Computed values

a-InGaZnO4 at a low density of 5.24 g/cm³, O atom (bonded to 1 In and 2 Ga; 3.96 Å from the defect) at an O vacancy holding two H (charge +2; as one H on metal and a hydroxyl; the missing O was bonded to 2 Ga and 1 Zn; nearest metals Ga at 1.9 Å, Ga at 1.9 Å, Zn at 2.6 Å, In at 3.6 Å and Ga at 3.8 Å) / r2SCAN (remark: not checked against measurements; a learned potential made the glass; without the cell's charged background, about 0.2 eV higher per unit of positive charge; with the core hole its sign may differ) / initial-state O 1s binding-energy shift (relative to its element's mean in the defect-free film): 0.52 eV / initial-state O 1s binding-energy shift (relative to the same atom without the defect): 0.12 eV
gas-phase protolysis Pt(CH3)2(cod) + CH3OH → Pt(CH3O)(CH3)(cod) + CH4, cod: 1,5-cyclooctadiene / r2SCAN-D4//ωB97X-D3(BJ) (remark: the same calculation in ωB97M-V missed its lab check on transition metals' reaction enthalpies) / reaction enthalpy at 298 K: -41.3 kJ/mol
Zn in place of one Ti atom 1.3 Å below the Al-terminated Al3Ti(110) surface, Zn relaxes off the site / RPBE on rescaled rev-vdW-DF2 geometries (remark: the same calculation in rev-vdW-DF2 missed its lab check on pure metals) / substitution energy (Zn taken from solid Zn, Ti returned to solid Ti): 1.58 eV / segregation energy (from the like site 4.0 Å deep, negative if this site is favored): -0.09 eV
clean cobalt (0001) surface, ordered monolayer of the thiol C11H24S (R-SH → RS* + ½ H2, R = undecyl), 3.81 molecules per nm², 1 per cell / optB88-vdW on rev-vdW-DF2 geometries (remark: this kind of calculation missed its lab check; such changes were mostly too negative; noisy by about 0.05 eV) / change in work function on coating: -1.71 eV